PET-OMAD-S (machine-learned potential) gives tetragonal BaPbMoWO₈ (I4̄) an elastic constant C44 of 23.31 GPa, a largest normal-mode wavenumber at the simulation cell's Brillouin-zone center of 902.8 cm^-1, a mixing energy relative to Pb₂MoWO₈ and Ba₂MoWO₈ in the I4̄ structure of 5.963 meV atom⁻¹, a Poisson's ratio from the Hill-averaged bulk and shear moduli of 0.351, a v_L (polycrystal) of 3.743 km/s and a v_t (polycrystal) of 1.791 km/s.
PET-OMat-S (machine-learned potential) predicts that In2CTe (R3m) has an elastic constant C44 of 5.73 GPa and a Poisson's ratio from the Hill-averaged bulk and shear moduli of 0.331.
PBE gives InAlGa2O6 (R3) an elastic constant C44 of 68.09 GPa, a largest normal-mode wavenumber at the simulation cell's Brillouin-zone center of 642.1 cm^-1, a mixing energy relative to InAl₃O₆ and InGa₃O₆ in the R3 structure of 1.177 meV atom⁻¹, a Poisson's ratio from the Hill-averaged bulk and shear moduli of 0.309, a v_L (polycrystal) of 7.029 km/s and a v_t (polycrystal) of 3.693 km/s.
SevenNet-l3i5 (machine-learned potential) gives rhombohedral ordered In₀.₅Al₁.₅O₃ (R3) an elastic constant C44 of 94.50 GPa.